Formula	Functional	Remark	Single-path hopping rate in the most favorable direction at 25 °C [s⁻¹]	Single-path hopping rate in the most favorable direction at 100 °C [s⁻¹]	Single-path hopping rate in the most favorable direction at 250 °C [s⁻¹]	Single-path hopping rate in the most favorable direction at 400 °C [s⁻¹]
a single Rh adatom on two layers of pseudomorphic Ru on Rh(111)	transition-state theory on RPBE with PBEsol's prefactor	not checked against measurements; the added element's arrangement is assumed	210000	5.8e+06	2.6e+08	2.1e+09